Calculated properties

Crystal; System; Functional; Remark; Result
interstitial O in amorphous In-Ga oxide (In:Ga = 1:1); at a site where it rests at charge 0 as a peroxide ion, with O bonded to Ga at 1.90 Å, In at 2.18 Å, In at 2.53 Å, and O bonded to In at 2.13 Å, In at 2.43 Å, Fermi level at the conduction band minimum, against ½O2; HISS; "a learned potential made the glass; not checked against measurements, and a related check on crystals missed; one site in one model"; formation energy (charge -2) -1.96 eV
CHCC adsorbed on Al/Cu-terminated η2-CuAl(001) (axes b < c < a); -; RPBE//rev-vdW-DF2; the same calculation in rev-vdW-DF2 missed its lab check; formation energy (against CH4(g) and H2(g)) 5.69 eV
AlH(N(CH₃)₃) on the Al/Ru-terminated RuAl(110) surface; -; r²SCAN+rVV10//rev-vdW-DF2; "the same calculation in rev-vdW-DF2 missed its lab check; the slab's lower magnetic state isn't used"; formation energy (against Al(s), CH4(g), NH3(g) and H2(g)) -0.19 eV
CH adsorbed on Si-terminated NbSi2(10-12) precovered with 3.9 Cl per nm²; 1.53 nm² cell; rev-vdW-DF2; this method missed its lab check on clean surfaces; "formation energy (against CH4(g) and H2(g)) 0.56 eV; change in adsorption energy from the clean surface (positive if weaker) -0.18 eV"
atomic O adsorbed on Rh(111) precovered with 3.0 PF3 per nm²; 1.01 nm² cell; r²SCAN+rVV10//rev-vdW-DF2; "the same calculation in rev-vdW-DF2 missed its lab check on clean surfaces; the slab's lower magnetic state isn't used"; "formation energy (against H2O(g) and H2(g)) 0.22 eV; change in adsorption energy from the clean surface (positive if weaker) 0.06 eV"
SiH₂I adsorbate on Co/Si-terminated CoSi(100) with a preadsorbed iPr-dad density of 0.6 nm⁻²; 1.56 nm² cell, iPr-dad: 1,4-diisopropyl-1,4-diazabutadiene; rev-vdW-DF2; this method missed its lab check on clean surfaces; formation energy (against SiH4(g), HI(g) and H2(g)) -2.88 eV
CH2 adsorbed on Al-terminated NiAl(100); -; optB88-vdW//rev-vdW-DF2; the same calculation in rev-vdW-DF2 missed its lab check; formation energy (against CH4(g) and H2(g)) -0.01 eV
CH₂OH* on CO-precovered Ir(111), 7.8 CO nm⁻²; 1.03 nm² cell; r²SCAN+rVV10//rev-vdW-DF2; "the same calculation in rev-vdW-DF2 missed its lab check on clean surfaces; the layer rearranges into a higher form than its reference, and a lower one may exist"; "formation energy (against CH4(g), H2O(g) and H2(g)) 1.04 eV; change in adsorption energy from the clean surface (positive if weaker) 0.36 eV"
an O vacancy in amorphous In-Ga-Zn oxide (In:Ga:Zn = 4:1:1); mean over 6 sites with 3 In + 1 Ga around the O site, Fermi level at the conduction band minimum, against ½O2; DFT-HSE06; "a learned potential made the glass; not checked against measurements"; formation energy (charge +2) 2.68 eV
Si_i point defect near the SiO₂-on-Si₃N₄ interface; 1.8 Å into the amorphous SiO2 from interface 1, bonded to 1 N + 2 O + 1 Si at charge +2, bonded to 2 O + 2 Si at charge 0, Fermi level at the VBM of amorphous Si3N4, against Si; DFT-r2SCAN; "one site in one model; includes a wider rearrangement of the stack; the defect moves or rebonds away from this site; not checked against measurements"; formation energy (charge 0) 1.95 eV
Zr_Al point defect close to the interface of amorphous ZrO₂ on amorphous Al₂O₃; 5.0 Å into the amorphous Al2O3 from interface 1, at a site bonded to 5 O, Fermi level at the VBM of amorphous ZrO2, against hcp Zr and fcc Al; DFT-HSE06; "one site in one model; a hybrid's energy for a metal is a doubtful reference; not checked against measurements"; formation energy (charge +1) -4.60 eV
AlCl3F adsorbed on Al-terminated D023-ZrAl3(110); -; RPBE//rev-vdW-DF2; "the same calculation in rev-vdW-DF2 missed its lab check; some starts fell apart, so it may be short-lived"; formation energy (against Al(s), HCl(g), HF(g) and H2(g)) -5.59 eV
CCHNH adsorbed on Co/Si-terminated CoSi2(110); -; optB88-vdW//rev-vdW-DF2; the same calculation in rev-vdW-DF2 missed its lab check; formation energy (against CH4(g), NH3(g) and H2(g)) 2.45 eV
interstitial H near the interface of HfO2/SiO2 on Si0.75Ge0.25(001) strained to Si; 1.4 Å into the amorphous SiO2 from interface 1, the upper (001) face of Si0.75Ge0.25 against SiO2, bonded to 2 Si at charge +1, bonded to 1 Si at charge -1, Fermi level at the VBM of Si0.75Ge0.25, against H2 molecules; DFT-r2SCAN; "one site in one model; its rebonding leaves an atom further out short of a bond; not checked against measurements"; "formation energy (charge 0) 0.97 eV; formation energy (charge -1) 1.45 eV"
TiCp adsorbed on Si/Ti-terminated Ti5Si3(0001); -; optB88-vdW//rev-vdW-DF2; the same calculation in rev-vdW-DF2 missed its lab check; formation energy (against Ti(s), CH4(g) and H2(g)) 3.19 eV
atomic H coadsorbed with 3.6 preadsorbed PF₃ per nm² on Mo(110); 1.12 nm² cell; RPBE//rev-vdW-DF2; the same calculation in rev-vdW-DF2 missed its lab check on clean surfaces; "formation energy (against H2(g)) -0.56 eV; change in adsorption energy from the clean surface (positive if weaker) 0.02 eV"
interstitial O near the amorphous-SiO₂-on-amorphous-InGaZnO₄ interface (model 2); 0.4 Å into the amorphous SiO2 from interface 2, bonded to 2 O at charge +2, bonded to 1 Si + 2 Zn at charge -2, Fermi level at the VBM of amorphous InGaZnO4, against O2 molecules; HISS; "one site in one model; includes a wider rearrangement of the stack; not checked against measurements"; formation energy (charge -1) 3.38 eV
Ge on Si's site near the interface of SiO2 on Si0.75Ge0.25(110) strained to Si; 2.0 Å into the amorphous SiO2 from interface 1, at a site bonded to 4 O, Fermi level at the VBM of Si0.75Ge0.25, against Ge and Si; DFT-HSE06; "one site in one model; not checked against measurements"; formation energy (charge 0) 3.52 eV
O vacancy near the interface of a ZrO₂ and SiO₂ bilayer on Si(001), ZrO₂ outermost; 1.0 Å into the amorphous ZrO2 from interface 3, the second interface of SiO2 with ZrO2, at a site bonded to 1 Si + 2 Zr, Fermi level at the VBM of Si, against O2 molecules; HISS; "one site in one model; not checked against measurements"; formation energy (charge 0) 6.37 eV
Cp adsorbed on Si-terminated NiSi2(111) precovered with 5.2 CH3 per nm²; 1.15 nm² cell; optB88-vdW//rev-vdW-DF2; the same calculation in rev-vdW-DF2 missed its lab check on clean surfaces; "formation energy (against CH4(g) and H2(g)) 5.67 eV; change in adsorption energy from the clean surface (positive if weaker) 0.57 eV"
Hf on Si's site near the interface of HfO2 on Si(001); 1.3 Å into the Si from interface 2, the lower (001) face of Si against HfO2, at a site bonded to 4 Si, Fermi level at the VBM of Si, against hcp Hf and Si; DFT-r2SCAN; "one site in one model; includes a wider rearrangement of the stack; not converged with the cell's size; its depth differs with its charge; not checked against measurements"; formation energy (charge +2) 1.21 eV
Cu(C₂H₅) adsorbed on the Al/Cu-terminated (101) surface of θ-CuAl₂; -; r²SCAN+rVV10//rev-vdW-DF2; the same calculation in rev-vdW-DF2 missed its lab check; formation energy (against Cu(s), CH4(g) and H2(g)) 1.16 eV
SiCH2CHCH2 adsorbed on Ni/Si-terminated NiSi(010) (axes b < a < c); -; optB88-vdW//rev-vdW-DF2; the same calculation in rev-vdW-DF2 missed its lab check; formation energy (against CH4(g), SiH4(g) and H2(g)) 1.31 eV
Al vacancy near the pseudomorphic Al₀.₂₅Ga₀.₇₅N/GaN(0001) interface; 1.0 Å into the Al0.25Ga0.75N from interface 2, the N face, (000-1), of GaN against Al0.25Ga0.75N, at a site bonded to 4 N, Fermi level at the VBM of GaN, against fcc Al; DFT-HSE06; "one site in one model; a broken-symmetry spin state; a hybrid's energy for a metal is a doubtful reference; not checked against measurements"; formation energy (charge +1) 9.04 eV
SiH₃SiHSiH₃ adsorbed on an IrSi(011) slab (axes b < a < c), Si-terminated and precovered with 8.9 Cl per nm²; 1.57 nm² cell; RPBE//rev-vdW-DF2; "the same calculation in rev-vdW-DF2 missed its lab check on clean surfaces; the layer rearranges into a higher form than its reference, and a lower one may exist"; formation energy (against SiH4(g) and H2(g)) 1.61 eV
SiH₃ adsorbed on a PtSi(011) slab (axes b < a < c), Si-terminated and precovered with 5.1 F per nm²; 1.58 nm² cell; RPBE//rev-vdW-DF2; the same calculation in rev-vdW-DF2 missed its lab check on clean surfaces; "formation energy (against SiH4(g) and H2(g)) 0.23 eV; change in adsorption energy from the clean surface (positive if weaker) 0.82 eV"
Hf(N(CH3)2)3(NH) adsorbed on Hf/N-terminated HfN(100); -; optB88-vdW//rev-vdW-DF2; the same calculation in rev-vdW-DF2 missed its lab check; formation energy (against Hf(s), CH4(g), NH3(g) and H2(g)) -0.91 eV
vacant Si site near the boundary between Si₄O₅N₂ and a Si(001) substrate; 5.1 Å into the Si from interface 1, at a site bonded to 4 Si, Fermi level at the VBM of Si, against Si; DFT-HSE06; "one site in one model; a nearby site is lower; a lower state of another sort isn't counted; not checked against measurements"; formation energy (charge 0) 2.51 eV
atomic Si adsorbed on Ni-terminated δ-Ni2Si(100) (axes b < a < c) precovered with 2.9 PF3 per nm²; 1.05 nm² cell; optB88-vdW//rev-vdW-DF2; the same calculation in rev-vdW-DF2 missed its lab check on clean surfaces; formation energy (against SiH4(g) and H2(g)) -0.37 eV
TiI* on Al₃Ti(110) (Al-terminated) with 10.7 C per nm² pre-adsorbed; 1.4 nm² cell; RPBE//rev-vdW-DF2; "the same calculation in rev-vdW-DF2 missed its lab check on clean surfaces; the surface itself rearranges; the layer has a lower arrangement that the search missed; may include a further rebuilding of the surface"; formation energy (against Ti(s), HI(g) and H2(g)) -3.58 eV
SiH₃* on TaSi₂(101̄2) (Si-terminated) with 7.9 Br per nm² pre-adsorbed; 1.53 nm² cell; rev-vdW-DF2; "this method missed its lab check on clean surfaces; the surface itself rearranges; an adsorbed state may be short-lived; the layer has a lower arrangement that the search missed; may include a further rebuilding of the surface"; "formation energy (against SiH4(g) and H2(g)) 0.59 eV; change in adsorption energy from the clean surface (positive if weaker) 1.48 eV"